DFT results

trogtalite (cobalt diselenide) / vdW-DF-cx (remark: the magnetic order is undecided) / largest atomic moment: 0.32 μB / magnetisation: 0.09 T / size of the spin polarisation at Fermi level: 16 % / lead of parallel spins over the best other order: 3 meV per magnetic atom
monoclinic MoO5V2 (P2/c, #13) / r²SCAN+U / largest atomic moment: 1.51 μB / magnetisation: 0.53 T
rhombohedral Cu2Mo2O5 (R-3m, #166) / r²SCAN (remark: the magnetic order is undecided) / largest atomic moment: 0.13 μB / magnetisation: 0.03 T / size of the spin polarisation at Fermi level: 73 %
trigonal CrPdSe3 (P-31m, #162) / r²SCAN+rVV10 (remark: the magnetic order is undecided) / largest atomic moment: 3.05 μB / magnetisation: 0.06 T / size of the spin polarisation at Fermi level: 23 % / lead of parallel spins over the best other order: -108 meV per magnetic atom
triclinic FeO6Sc3 (P-1, #2) / r²SCAN+U / largest atomic moment: 4.00 μB / magnetisation: 0.00 T / lead of parallel spins over the best other order: -72 meV per magnetic atom
Co2FeRuS5 (P21) / r²SCAN+rVV10 / largest atomic moment: 3.30 μB / magnetisation: 0.00 T / size of the spin polarisation at Fermi level: 0.00 %
monoclinic Fe3Li2N3 (Cm, #8) / r²SCAN / largest atomic moment: 3.18 μB / magnetisation: 0.00 T / size of the spin polarisation at Fermi level: 0.00 %
monoclinic AgAs2Mn5 (P2/c, #13) / r²SCAN+rVV10 / largest atomic moment: 4.08 μB / magnetisation: 0.00 T / size of the spin polarisation at Fermi level: 0.00 % / lead of parallel spins over the best other order: -135 meV per magnetic atom
monoclinic AlF3Mn2O2 (Pc, #7) / r²SCAN+U (remark: the magnetic order is undecided) / largest atomic moment: 4.24 μB / magnetisation: 0.31 T / lead of parallel spins over the best other order: -21 meV per magnetic atom
orthorhombic Ba5P3Zr2 (Imma, #74) / r²SCAN (remark: the magnetic order is undecided) / largest atomic moment: 0.36 μB / magnetisation: 0.00 T / size of the spin polarisation at Fermi level: 0.00 % / lead of parallel spins over the best other order: -1 meV per magnetic atom
monoclinic ferric titanate (C2/c, #15) / r²SCAN+U / largest atomic moment: 3.84 μB / magnetisation: 0.00 T / lead of parallel spins over the best other order: -151 meV per magnetic atom
monoclinic NiSe4 (P21/c, #14) / r²SCAN+rVV10 / largest atomic moment: 0.25 μB / magnetisation: 0.02 T / size of the spin polarisation at Fermi level: 20 %